Calculated properties

r2SCAN+rVV10 gives the reaction Si-Si + H2O → Si-OH + H-Si of one molecule with one Si-Si bond in SiN:H (Si-rich, amorphous, H content 13 at.%, model Si₅₂N₅₆H₁₆) (at one 2.58 Å bond picked as typical, with the attacked Si bonded to 3 N and 1 Si, and the leaving Si to 3 N and 1 Si at angles of 100°, 117° and 123° to the bond) (remark: barely checked against measurements; the glass is a bond-switching model; other bonds change too; probably about 0.2 eV too low, to judge by coupled cluster on molecules; the highest of 2 saddles) an E(TS) − E(free molecule) − E(empty glass) of 1.61 eV and an energy barrier relative to the most stable pre-reaction complex at the bond of 1.42 eV. DFT (r2SCAN) predicts that tungsten substituted for titanium at the (131) twin boundary in C54-structured TiSi₂ (one solute atom per 0.73 nm², with a the shortest axis and c the longest) (remark: not checked against measurements) has a Rice-Wang strengthening energy per solute atom (positive = strengthening, negative = embrittling), solute left at its as-cleaved site of 0.63 eV, a W_sep(segregated) − W_sep(clean), as-cleaved solute position of 0.14 J/m^2 and a ΔE_seg,surf vs substitutional site in bulk TiSi₂, as-cleaved solute position, negative if bound of 0.72 eV. r2SCAN+rVV10 gives the Ni_2 cluster on α-Al₂O₃(0001) hydroxylated with 15.3 bridging OH per nm² (unreacted with the surface) (remark: this method missed its lab check; may include a change of the surface itself) an energy of the heaped or upright form less the flat-lying form of -0.47 eV. ωB97M-V/SMD//B3LYP-D4 gives the second transition state in the aqueous cleavage of the Si-C bond of Si(OH)3-CH2CH2SiH3 (a cluster model of SiC or SiCO) by F⁻ (3 further explicit waters, etchant at 1 mol/L, associative path; at this point: Si-C breaks and H transfer) a Wiberg bond index of the Si–C bond to the leaving group of 0.22, an intrinsic atomic orbital partial charge on the central silicon atom of 1.91 e and an IAO atomic charge on the departing C atom of -0.76 e.